Within HSE06, a neutral Ta vacancy in Ta2Mo3 (space group R-3m) (35-atom cell, Ta-rich) (remark: doubtful: it includes the strain energy of another functional's geometry) is found to have a ΔEf of 5.40 eV.

Within r2SCAN, a neutral Pd vacancy (site 5 of 6) in Pd15CuIn4 (space group P4/mmm) (40-atom cell, from the pure elements) is found to have a ΔEf of 1.09 eV.

The neutral cadmium vacancy (site 3 of 3) in cadmium zinc sulfide (CdZnS2) (space group P3m1, trigonal) (relative to the pure elements, supercell of 36 atoms) was studied in SevenNet-l3i5 (machine-learned potential), where its ΔEf equals 3.27 eV.

Neutral antisite zirconium on the palladium sublattice in Zr-Pd compound ZrPd2 (space group I4/mmm, tetragonal) (27-atom supercell, Zr-rich conditions) was studied in vdW-DF-C09 (remark: doubtful: it includes the strain energy of another functional's geometry), where its ΔEf equals 0.23 eV.